First-principles data

YTaC<sub>2</sub> [R-3m] | PET-OMat-S (machine-learned potential) | elastic constant C44 161.5 GPa | Poisson's ratio (Hill average) 0.209 | longitudinal speed of sound in a polycrystal 6.588 km/s | transverse speed of sound in a polycrystal 3.994 km/s | elastic Debye temperature 556.4 K
Nb<sub>4</sub>Rh [I4/m] | HSE06 | volume 16.9 Å³/atom